DFT results

| formula | space group | functional | calculated band-gap energy [eV] | experiment |
|---|---|---|---|---|
| thallium bromide (TlBr) | F-43m | HSE06 | 3.59 | TlBr (CsCl type, Pm-3m): band gap 2.7 eV (approximate) |
| copper iron sulfide (Cu2Fe2S3) | Cmcm | r2SCAN+rVV10 | 0.55 | - |
| cubic BaCl2 | Fm-3m | HSE06 | 6.92 | - |
| KBaNbO4 | P-1 | HSE06 | 5.87 | - |
| Ba(PF6)2 | P-3m1 | DD-r2SCANH with spin-orbit coupling | 14.46 | - |
| lithium magnesium nickel oxide (LiMg6NiO8) | P4/mmm | r2SCAN | 0.00 | - |
| rubidium titanium oxide (Rb2TiO3) | Cmce | r2SCAN | 4.46 | - |
| copper titanium chloride (Cu2TiCl6) | R-3 | DD-r2SCANH with spin-orbit coupling | 1.78 | - |